compound, space group, functional, result
(013)-oriented orthorhombic HfMnAs surface, Pnma, DFT (r2SCAN), work function φ 3.85 eV
hexagonal Ta5N3, P63/mmc, DFT (r2SCAN), magnetic moment per atom 0.00 μ_B/atom
tetragonal AlNb2O6, P42/mnm, DFT (r2SCAN), ΔEf -2.96 eV atom⁻¹
orthorhombic TlPb2BiO4, Cmm2, hybrid DFT (HSE06), computed band gap Eg 1.85 eV